Formula & Space group & System & Functional & Unit-cell edge length a [Å] & Unit cell dimension c [Å] & Mean distance between the dopant and its 5 nearest neighbours [Å] & Volumetric strain based on volume per atom [%] \\
\hline
LaAu4Ga3 & P4/mmm, #123 & Al_Ga (5-fold site), 1 of 12 replaced & DFT (r2SCAN) & 4.497 & 7.968 & 2.538 & 0.042 \\